At the GW (G0W0 from PBEsol) level, trigonal SiGe (#156) (+1.5% biaxial strain in the (0001) plane) shows a calculated min. direct gap of 1.099 eV. According to GFN1-xTB (tight binding), tetragonal GeSi₉ (#82) has a calculated min. direct gap of 0.917 eV. According to DFT-PBEsol, trigonal Na₆S₅O (#157) (-1.5% biaxial strain in the (0001) plane) has a calculated min. direct gap of 1.232 eV. At the HSE03 level, monoclinic Ta₃VN₄O₄ (#8) shows a calculated min. direct gap of 2.328 eV.